Simulation summary

Q: What does r²SCAN+SOC give for CaPtIn5 (space group No. 123)?
A: The electronic density of states near the Fermi level (within about 0.4 eV) is 0.320 states/eV per atom.